Simulation summary

Q: What does PBE give for tetragonal Na₃ScF₂Br₄ [I4/mmm]?
A: The orientationally averaged effective hole mass (harmonic average) is 2.786 m_0.

Q: What does PBEsol give for cubic ZnCo₂S₄ [Fd-3m]?
A: The effective mass of electrons is 0.62 m_0.

Q: What does LDA give for cubic Mo₂Ni [Fm-3m] (3 GPa)?
A: The average volume per atom is 14.8 Å^3/atom.

Task: estimate the PET-OMat-S (machine-learned potential) result for orthorhombic VWN₂ [Pmm2].
Answer: modulus of rigidity (Hill average) 202.1 GPa, polycrystalline Young's modulus (Hill) 509.6 GPa, Hill-averaged Poisson ratio 0.261, aggregate compressional wave velocity VP 7.388 km/s, S-wave velocity of the polycrystalline material 4.203 km/s and θD^el 655.9 K